1. Be₂HgZn₂Se₅ (R3m), uniaxial strain ∥ [11-20]: +1.5%: PET-OMat-S (machine-learned potential) volume per atom 22 A^3/atom
2. PbGe2Si5 (Pmm2), at 4 GPa: r2SCAN+rVV10 volume per atom 22 A^3/atom
3. CsRbMgCrH6 (P3m1), spins ferromagnetic: r2SCAN meta-GGA volume per atom 17 A^3/atom
4. Ti₃Ag₃Pt₂ (R-3m): DFT (PBEsol) volume per atom 16 A^3/atom
5. RbAlBiH (P3m1): MACE-MPA-0 (machine-learned potential) volume per atom 29 A^3/atom
6. FePt₃Cu₂ (P4/mmm): HSE06 hybrid DFT volume per atom 14 A^3/atom
7. Ag₂HgPbS₂Te₂ (C2), uniaxial strain ∥ [010]: +2%: r2SCAN meta-GGA volume per atom 30 A^3/atom
8. Ti₄Ge₂SnPb (P2/m): MACE-MPA-0 (machine-learned potential) volume per atom 19 A^3/atom
9. Sn₂SeTe (Pmn2₁): r2SCAN+rVV10 volume per atom 30 A^3/atom
10. La2Ir4GaSn3 (P-4m2): DFT (PBEsol) volume per atom 21 A^3/atom
11. Re₃VS₄Te₄ (R3m): MACE-MPA-0 (machine-learned potential) volume per atom 22 A^3/atom
12. Nb₄Fe₅Ge (P4/mmm): r2SCAN meta-GGA volume per atom 14 A^3/atom